DFT results

| formula | symmetry | case | functional | energy of substitution [eV] |
|---|---|---|---|---|
| AuBa₂Sn₃ | Fmmm, No. 69 | Al on the Sn site (site 1 of 2), 1 in 12 | PET-OMat-S (machine-learned potential) | 0.34 |